Simulation summary

LDA on r2SCAN+rVV10 geometries run on unsupported (001) nanosheet comprising 6 cationic layers of orthorhombic Pca21-Hf0.5Zr0.5O2, polar axis c, Hf and Zr in alternate planes, 1×2 cell, with 2 × (OH⁻ added on the positive face and H⁺ added on the negative face), doped with 1 Ge for Hf per 53 Å² cell, dopants in the outermost cation layer at the polarization's positive face (remark: not checked against measurements) finished: E_sol (from rutile GeO2, releasing m-HfO2) = -0.359 eV per Ge
one-shot HSE06 on r2SCAN+rVV10 orbitals and geometries run on isolated slab with 6 metal-atom layers built from bulk P21/c ZrO2 in the (-111) orientation, bare, doped with 1 Ge for Zr per 44 Å² cell, dopants in the outermost cation layer (remark: not checked against measurements) finished: E_sol (from rutile GeO2, releasing m-ZrO2) = 0.673 eV per Ge